First-principles data

Crystal	Symmetry	Case	Method	Lowest optical phonon at the zone centre (negative if imaginary) [cm⁻¹]
trigonal LiIrS2	P-3m1, no. 164	-	HSE06	155.9
Al2GeS	I-42d	-1% biaxial strain in the (110) plane	LDA	89.87